{"formula": "proton sitting on O at the 180° domain wall parallel to (110) in the polar orthorhombic Pca2₁ phase of Hf0.5Zr0.5O2", "case": "with the tetragonal pattern reversed and the polar layers in register, cations ordered in planes that alternate along c, charge +1, defect at (0.25, 0.75, 0.25) of the non-polar parent's cell, 3-fold O site, one defect per 74 Å² of wall, wall moving with oxygen crossing the cation plane", "xc": "r2SCAN on r2SCAN+rVV10 geometries", "remark": "not checked against measurements; depends on the cell's width", "domain-wall propagation barrier in the absence of the defect, at equal wall area [eV]": 0.262}
{"formula": "iridium monosilicide", "sg": "Pnma", "case": "In_Ir", "xc": "r2SCAN", "In Bader charge [e]": 0.73, "local magnetic moment on In [μB]": 0, "V_rel [Å^3]": 9.5, "shortest indium-silicon distance [Å]": 2.61, "shortest indium-iridium distance [Å]": 2.72}
{"formula": "monoclinic ZrO2", "sg": "P21/c", "case": "F on O's site next to Ga on Zr's site, charge -2, on the O site with 3 Zr at 2.05 to 2.16 Å, atom: F with 2 Zr at 2.07 to 2.21 Å, 1 Ga at 2.34 Å and 1 O at 2.46 Å, part of the defect", "xc": "PBEsol ΔSCF on r2SCAN geometries", "remark": "such values missed their lab check, which had only other elements", "F 1s core-level shift with respect to F_O in the +1 charge state [eV]": -1.35}
{"formula": "wurtzite gallium mononitride", "case": "Be_i–Mn_Ga center, charge +2, spin 2, about Cs symmetry, nucleus: Ga with 4 N at 1.92 to 1.95 Å, 3.24 Å from the atom with the most spin, mean of 2 alike", "xc": "HSE06", "remark": "the isotropic part lacks core polarization", "smallest-magnitude principal value of the ⁶⁹Ga hyperfine tensor [MHz]": 14.0, "intermediate-magnitude principal value of the ⁶⁹Ga hyperfine tensor [MHz]": 14.8, "gallium-69 hyperfine parameter along the principal axis of strongest coupling [MHz]": 17.7}
{"formula": "orthorhombic (Pca2_1) HfO2(001) ferroelectric capacitor with W(110) electrodes at zero bias", "case": "8 cation planes thick, bcc W strained to fit the film, abrupt single-domain model, polarization counted from cubic fluorite, with 1/2 O added for each outermost cation at its top interface, at the bottom electrode", "xc": "LDA on r2SCAN+rVV10 geometries", "remark": "the same calculation in r2SCAN+rVV10 missed its lab check; includes any change in the interface's bonding", "n-type Schottky barrier for P away from the electrode relative to P toward it [eV]": -0.45}
{"formula": "hydroxylated monoclinic HfO2(-111), with 2.3 terminal OH, 2.3 bridging OH and 2.3 H2O per nm²", "case": "O atom (bonded to H and C; donating an H bond to O) of intact adsorbed HCOOH, coverage 0.76 per nm²", "xc": "r2SCAN+rVV10", "remark": "at best metastable, as a reacted form is lower", "length of the O–H bond [Å]": 1.11, "length of the O–C bond [Å]": 1.27, "H-bond distance between its own H and the accepting O atom [Å]": 1.34, "Δz above the uppermost heavy atom of the adsorbate-free surface [Å]": 1.0}
{"formula": "bare (111) face of Cu", "case": "one impact of a neutral 25 eV O atom, incident along the normal, on a line that passes 0.71 Å from Cu at the top and 1.90 Å from Cu at the top, slab at 0 K, depths below the host's highest atom, negative above it", "xc": "r2SCAN molecular dynamics", "remark": "the total energy wasn't well conserved; one trajectory, not a mean", "E_kin,slab(t = 20.6 fs) [eV]": 9.07, "E_kin,slab(t = 26 fs) [eV]": 11.63, "E_kin,slab(t = 30.9 fs) [eV]": 11.10, "E_kin,slab(t = 36 fs) [eV]": 9.58, "E_kin,slab(t = 46.4 fs) [eV]": 7.70, "E_kin,slab(t = 51.9 fs) [eV]": 7.28}
{"formula": "zinc-blende AlP", "sg": "F-43m", "case": "Ir on Al's site", "xc": "r2SCAN", "remark": "this charge state isn't settled", "Bader charge of the Ir atom in charge state 0 [e]": -0.18, "Bader charge of the Ir atom in charge state -1 [e]": -0.17}
{"formula": "surface reaction CH2OH_ads → HCHO_ads + H_ads on RuAl(110), Al/Ru termination", "xc": "harmonic transition-state theory on RPBE//rev-vdW-DF2", "log10 of the forward rate constant in s⁻¹ at 200 °C": 8.6, "log10 of the forward rate constant in s⁻¹ at 300 °C": 9.5, "log10 of the forward rate constant in s⁻¹ at 400 °C": 10.1, "300 °C reverse rate constant per site at unit coverages, log10(k/s⁻¹)": 1.5}
{"formula": "Al vacancy near the SiO2/polar-Al0.25Ga0.75N interfaces", "case": "3.9 Å into the Al0.25Ga0.75N from interface 2, the N face, (000-1), of Al0.25Ga0.75N against SiO2, at a site bonded to 4 N", "xc": "HISS", "remark": "one site in one model; the defect moves or rebonds away from this site; not converged with the cell's size; the same calculation in HSE06 missed its lab check", "ε(+4/+3) − E_VBM, Al0.25Ga0.75N [eV]": 0.42, "ε(+3/0) − E_VBM, Al0.25Ga0.75N [eV]": 1.24}
{"formula": "c-diindium trioxide", "case": "Ir_In, charge +3, spin 3/2, on the In site with 6 O at a mean 2.18 Å, about S6 symmetry, nucleus: Ir with 6 O at 1.93 Å, part of the defect and with the most spin", "xc": "r2SCAN on HSE06 geometries", "Voronoi spin population of the atom [electrons]": 1.486}
{"formula": "short-circuited TaN(111)/Hf0.5Zr0.5O2(001)/TaN(111) capacitor with a polar Pca2_1 film and Ta-terminated electrodes", "case": "10 cation planes thick, ordered alloy, rock-salt TaN strained to fit the film, abrupt single-domain model, polarization counted from cubic fluorite, at the interface that the polarization points away from", "xc": "r2SCAN+rVV10", "remark": "not checked against measurements; an electrode reconstructed", "density of atomic contacts across the interface between film-side Zr and electrode-side Ta [per nm²]": 13.9, "closest Zr(film)···Ta(electrode) contact [Å]": 2.99, "⟨d⟩ of Zr(film)–Ta(electrode) contacts [Å]": 3.49}
{"formula": "EtOH adsorbed on bare Ge(111), with adatoms and rest atoms (2×2)", "case": "coverage 0.60 per nm², intact", "xc": "r2SCAN+rVV10", "shortest non-bonded adsorbate O to surface Ge distance [Å]": 2.61, "largest Δd(O-H) on adsorption [Å]": 0.013, "largest Δd(C-O) on adsorption [Å]": 0.010}
{"formula": "ordered Hf0.5Zr0.5O2", "sg": "Pc", "case": "W_Hf–F_O center, polar orthorhombic phase, Hf and Zr in alternate (001) planes, charge -1, spin 1, on the O site with 2 Hf and 1 Zr at a mean 2.11 Å, about C1 symmetry, nucleus: W with 5 O at 2.05 to 2.25 Å, 1 F at 2.32 Å and 1 Zr at 2.81 Å, part of the defect and with the most spin", "xc": "HSE06", "remark": "transition-metal guests' couplings missed their lab check; much of the isotropic part may be the PAW potential's error; the PAW potential made test molecules' isotropic parts too large; the orbital term is left out, and may be large; the isotropic part lacks core polarization; in a test radical the isotropic part was over 25% off the all-electron value", "¹⁸³W isotropic hyperfine coupling constant [MHz]": -151}
{"formula": "interstitial Sb atom in a-SiC:H with 42% H", "case": "charge +1, Fermi level at mid-gap, mean over cells' lowest sites", "xc": "HSE06 on r2SCAN geometries", "remark": "not checked against measurements; the glass is a bond-switching model; the glass settled further in some cells", "solution energy relative to a free antimony atom [eV]": 0.15}
{"formula": "Nb_5 on fully CH3-terminated Si(111) (one CH3 on each top Si atom)", "case": "lowest form found, unreacted with the surface", "xc": "r2SCAN+rVV10", "remark": "this method missed its lab check; an atom lies within the surface; includes the cost of raising sunken adatoms to the surface; rests on an intact structure that is metastable against reacting with the surface", "energy per atom to break the cluster up completely into isolated adatoms on the surface [eV]": 0.80}
{"formula": "unmodified nickel (111)", "case": "ordered monolayer of the thiol C11H25NS (R-SH → RS* + ½ H2, R = 11-aminoundecyl), 5.5 molecules per nm², 2 per cell", "xc": "r2SCAN+rVV10 on rev-vdW-DF2 geometries", "remark": "not checked against measurements", "SAM formation energy per molecule vs the unfunctionalized surface and gas-phase precursor (negative if exothermic) [eV]": -2.81, "work function Φ of the uncoated substrate [eV]": 5.02}
{"formula": "the reaction Mo(C6H6)2* → Mo(cyclo[CCHCHCHCHCH])(C6H6)* + H* on Si-terminated tetragonal MoSi2(112) precovered with 4.8 CH3 per nm²", "case": "1.65 nm² cell", "xc": "harmonic transition-state theory on RPBE//rev-vdW-DF2", "remark": "the barrier may be too high, as the path starts above the reactants' lowest state; the barrier may be too low, as DFT didn't follow the whole path; DFT didn't follow the whole path; may be too fast, as any rise to the separated fragments isn't counted; the reactant is unbound in this method, so this means little", "log10 of the forward rate constant in s⁻¹ at 200 °C": -13.8, "log10 of the forward rate constant in s⁻¹ at 300 °C": -9.3, "log10 of the forward rate constant in s⁻¹ at 400 °C": -6.1}
{"formula": "palladium monosilicide (001) surface", "sg": "Pnma", "case": "MnP-type structure, axes b < a < c, 18.4 Å slab, relaxed in the 1×1 cell, cut between atomic planes 0.89 Å apart, with Si outermost on both sides, for the Pd atom 1.36 Å below the outermost atom", "xc": "r2SCAN", "z − z_bulk (z along the outward surface normal) [Å]": -0.02, "in-plane displacement from the bulk position [Å]": 0.01, "Bader charge [e]": -0.70, "shortest palladium-silicon distance [Å]": 2.402}
{"formula": "InGaZnO4 in the amorphous phase", "case": "Zn atom (bonded to 4 O; to 5 O without the defect; 2.36 Å from the defect) at an O vacancy (charge +2; the missing O was bonded to 1 In and 2 Zn; nearest metals Zn at 2.0 Å, In at 2.2 Å, Zn at 2.4 Å, Ga at 2.7 Å and Ga at 2.7 Å)", "xc": "LAK on r2SCAN geometries", "remark": "such values missed their lab check; a learned potential made the glass", "⁶⁷Zn NQCC (C_Q) [MHz]": -13.7}
{"formula": "wurtzite ZnO", "sg": "P63mc", "case": "Cu on Zn's site next to S on O's site, charge 0, spin 1/2, about Cs symmetry, nucleus: Cu with 3 O at 1.91 to 2.12 Å and 1 S at 2.22 Å, part of the defect and with the most spin", "xc": "PBEsol on HSE06 geometries", "remark": "transition-metal guests' couplings missed their lab check; the orbital term is left out, and may be large", "axial hyperfine parameter b of copper-63 (A∥ = a_iso + 2b) [MHz]": -174}
{"formula": "clean C54 TiSi2(001) surface", "case": "C atom (bonded to 3 H and N, and to Ti of the surface; one of 2 alike) of intact adsorbed Ta(NMe2)5, coverage 0.64 per nm²", "xc": "r2SCAN+rVV10", "remark": "the thin slab distorts; the surface is metastable, as it has a lower form; at best metastable, as a reacted form is lower", "minimum bond distance r_min(C–H) [Å]": 1.10, "maximum C–H bond length [Å]": 1.12, "length of the C–N bond [Å]": 1.43, "length of the C-Ti bond to the substrate [Å]": 2.72, "Δz above the uppermost heavy atom of the adsorbate-free surface [Å]": 2.7}
{"formula": "a shorted capacitor of wurtzite Zn0.67Mg0.33O (0001) between N-ended ZrN(111) electrodes", "case": "8 cation planes thick, ordered alloy with zigzag chains of the rarer cation, rock-salt ZrN strained to fit the film, abrupt single-domain model", "xc": "r2SCAN+rVV10", "remark": "not checked against measurements; an electrode reconstructed; a band edge is near the Fermi level in r2SCAN+rVV10, so carriers may spill into the film", "out-of-plane electric field E_z inside the film (negative if antiparallel to P) [MV/cm]": -3.5}
{"formula": "6-cation-layer unsupported (101) slab of anatase TiO2 (space group I41/amd)", "case": "2×1 cell, bare, doped with 1 Ta for Ti and 1 N for O per 39 Å² cell, dopants in the outermost cation layer", "xc": "r2SCAN+rVV10", "remark": "not checked against measurements", "shortest tantalum–nitrogen distance [Å]": 2.03, "mean bond-vector change far from the dopant atoms [Å]": 0.01}